Ta₇HfC₈ [P2/m, no. 10], neutral tantalum vacancy defect (Vac_Ta) (site 1 of 5), cell size N_atoms = 32; r2SCAN; avg. 1NN radial relaxation around the defect (+ outward, − inward): 0.051 Å; maximum atomic displacement in the host lattice: 0.074 Å